DFT results

solid Ti(C6H6NO)2(OtBu)2 (C6H6NO has SMILES [O-]Cc1ccccn1), molecular crystal, SG P21/c, 8 f.u./primitive cell by r2SCAN+rVV10//rev-vdW-DF2 (remark: the same calculation in rev-vdW-DF2 missed its lab check on differences between like compounds) -> static sublimation energy without vibrational contributions 156.2 kJ/mol, Δ_subH at 298 K (approximated by static Δ_subE − 2RT) 151.2 kJ/mol
solid CuGa2(C5H10O2)2(tBu)4 (C5H10O2 has SMILES CC(C)(C[O-])C[O-]), molecular crystal, sp. gr. P-1, Z_prim = 3, one ordered configuration of the disordered crystal by r2SCAN-D4//rev-vdW-DF2 (remark: the same calculation in rev-vdW-DF2 missed its lab check on differences between like compounds) -> static sublimation energy without vibrational contributions 130.6 kJ/mol, Δ_subH at 298 K (approximated by static Δ_subE − 2RT) 125.7 kJ/mol, van der Waals (D4) contribution to the static-lattice sublimation energy 98.9 kJ/mol
the sublimation 1/2 Ga2(C7H16NO2)2(Me)4(s) → GaC9H22NO2(g) (C7H16NO2 has SMILES COCCNCC(C)(C)[O-]), molecular crystal, space group P-1, 2 formula units per primitive cell, hypothetical packing copied from the Al analogue by rev-vdW-DF2 (remark: this method missed its lab check on differences between like compounds; this functional's sublimation energies depend on the pseudopotentials) -> static sublimation energy without vibrational contributions 117.6 kJ/mol, Δ_subH at 298 K (approximated by static Δ_subE − 2RT) 112.6 kJ/mol
solid Cr(C4H7)(C5H5)(CO)2 (C4H7 has SMILES C=C([CH2-])C), molecular crystal, SG P21/c, 4 f.u./primitive cell by r2SCAN+rVV10//rev-vdW-DF2 (remark: the same calculation in rev-vdW-DF2 missed its lab check on differences between like compounds) -> static sublimation energy without vibrational contributions 106.9 kJ/mol, molar sublimation enthalpy Δ_subH_m(298 K) 100.7 kJ/mol
solid Sc(C5HMe4)3 (C5HMe4 has SMILES Cc1c(C)c(C)[cH-]c1C), molecular solid in R-3, primitive cell of 2 formula units, assumed to pack like the corresponding lutetium compound by rev-vdW-DF2 (remark: this method missed its lab check on differences between like compounds; this functional's sublimation energies depend on the pseudopotentials) -> static sublimation energy without vibrational contributions 151.8 kJ/mol, molar sublimation enthalpy Δ_subH_m(298 K) 146.5 kJ/mol, cohesive energy of the crystal relative to unrelaxed molecules 156.6 kJ/mol, molecular relaxation energy (gas-phase minimum minus isolated molecule at its crystal geometry) -4.9 kJ/mol
solid V(C12H18N)2 (C12H18N has SMILES c1c[cH-]c(CCN2CCCCC2)c1), molecular crystal, SG P21/c, 2 f.u./primitive cell by PBE0-D4//rev-vdW-DF2 (remark: the same calculation in rev-vdW-DF2 missed its lab check on differences between like compounds) -> static sublimation energy without vibrational contributions 132.7 kJ/mol, Δ_subH at 298 K (approximated by static Δ_subE − 2RT) 127.8 kJ/mol, van der Waals (D4) contribution to the static-lattice sublimation energy 145.0 kJ/mol
solid C12H28GeN2S2Se (SMILES CN(C)CC(C)(C)[S][Ge]1([Se-])[S]C(C)(C)C[N+]1(C)C), molecular crystal, SG P21/c, 4 f.u./primitive cell by r2SCAN+rVV10//rev-vdW-DF2 (remark: the same calculation in rev-vdW-DF2 missed its lab check on differences between like compounds) -> static sublimation energy without vibrational contributions 145.5 kJ/mol, Δ_subH at 298 K (approximated by static Δ_subE − 2RT) 140.6 kJ/mol
solid V(C11H21Si2)2 (C11H21Si2 has SMILES C[Si](C)(C)c1cc[c-]([Si](C)(C)C)c1), molecular crystal, SG C2/c, 2 f.u./primitive cell by r2SCAN+rVV10//rev-vdW-DF2 (remark: the same calculation in rev-vdW-DF2 missed its lab check on differences between like compounds) -> static sublimation energy without vibrational contributions 133.4 kJ/mol, molar sublimation enthalpy Δ_subH_m(298 K) 129.5 kJ/mol